{"compound": "the first intermediate in the aqueous cleavage of the Si-O bond of Si(C6H5)(OH)2-OSiH3 (a cluster model of a low-k film or a silane's monolayer) by HF", "system": "3 further explicit waters, etchant at 1 mol/L, associative path; at this point: adduct", "method": "ωB97M-V/SMD//B3LYP-D4", "Si–O(leaving group) Wiberg bond index": 0.48, "IAO partial charge of the central Si [e]": 1.81, "IAO atomic charge on the departing O atom [e]": -0.99, "new-bond Si–F Wiberg index": 0.47}
{"compound": "rearranged form of fluorinated β-Ga2O3(010), with terminal F and bridging F", "system": "recoil ejection of F from the surface, F atom 0.31 Å below the topmost atom, with 2 F-Ga bonds to the surface, recoil along the outward surface normal, 1.37 nm² cell, 0 K", "method": "r2SCAN molecular dynamics", "remark": "not checked against measurements", "critical recoil energy [eV]": 6.60, "ratio of the recoil energy threshold to the removal energy with atoms held fixed": 1.04}
{"compound": "a single In adatom at an A step (with a square microfacet) of Os(0001)", "method": "r2SCAN+rVV10", "closest Os contact distance at the base of the step [angstrom]": 2.84, "Bader net atomic charge at the bottom of the step [e]": 0.45, "Hirshfeld local magnetic moment magnitude at the bottom of the step [μ_B]": 0.00}
{"compound": "surface reaction Ir(cyclo[CCHCHCHCH])(cod)(ads) → Ir(cod)(ads) + cyclo[CCHCHCHCH](ads) on Ir(100)", "system": "cod: 1,5-cyclooctadiene", "method": "harmonic transition-state theory on rev-vdW-DF2", "remark": "this method missed its lab check on barriers; an adsorbate's ring lies on the surface, and has nearly left its metal; only an estimate, as no saddle converged", "log10 of the forward rate constant in s⁻¹ at 200 °C": 9.3, "log10 of the forward rate constant in s⁻¹ at 300 °C": 9.9, "log10 of the forward rate constant in s⁻¹ at 400 °C": 10.3}
{"compound": "V_O defect in the vicinity of the interface between Al2O3 and the In-terminated (001) surface of InP", "system": "3.3 Å into the amorphous Al2O3 from interface 2, the lower cation-terminated (001) face of InP against Al2O3, at a site bonded to 3 Al", "method": "DFT-r2SCAN", "remark": "one site in one model; a metastable level in HSE06; the same calculation in HSE06 missed its lab check", "ε(+1/0) − E_VBM, InP [eV]": 0.74}
{"compound": "SiO2/relaxed Si0.75Ge0.25(001)", "system": "Ge dangling bond (backed by three Si) (charge 0; spin moment 1 μB; 0.6 Å into the Si0.75Ge0.25 from the interface; nearest its centre are Ge at 0.0 Å, Si at 2.3 Å and Si at 2.4 Å) in a stack", "method": "PBEsol on HSE06 geometries", "remark": "atoms' shifts narrowly missed their lab check; one small model of the interface; the alloy is an ordered stand-in", "Ge 2p ΔBE due to the defect (initial state, single atom, r = 0.0 Å from the defect centre) [eV]": 0.03, "Si 2p ΔBE due to the defect (initial state, single atom, r = 2.3 Å from the defect centre) [eV]": 0.01, "defect-induced Si 2p XPS binding energy shift in the initial-state approximation, averaged over 2 atoms located 2.4 Å from the center of the defect [eV]": -0.01, "O 1s ΔBE due to the defect (initial state, single atom, r = 3.0 Å from the defect centre) [eV]": 0.04, "defect-induced O 1s XPS binding energy shift in the initial-state approximation, averaged over 2 atoms located 3.3 Å from the center of the defect [eV]": 0.01, "O 1s ΔBE due to the defect (initial state, single atom, r = 3.6 Å from the defect centre) [eV]": 0.00}
{"compound": "(01-12) facet of InF3", "system": "ligand transfer F* + BCl3 → Cl* + BFCl2, which hands Cl to a top In atom (originally bonded to 6 F; already with 2 Cl in place of as many F), A = 1.17 nm² per surface cell", "method": "rev-vdW-DF2//r2SCAN+rVV10", "remark": "r2SCAN+rVV10 missed its lab check on barriers; other bonds change too; the product has a lower form; the saddle may be that of another motion", "overall energy barrier, desorption included (largest energy rise from any state to any later state) [eV]": 1.29}
{"compound": "cubic BAs", "space_group": "F-43m", "system": "As on B's site next to interstitial H, charge -1, atom: B with 4 As at 2.05 to 2.07 Å, 5.4 Å from the defect", "method": "HSE06 ΔSCF on r2SCAN geometries", "remark": "such values missed their lab check, which had only other elements; one k-point can split like atoms by about 0.3 eV", "B 1s binding energy shift with respect to the pristine bulk [eV]": -0.40}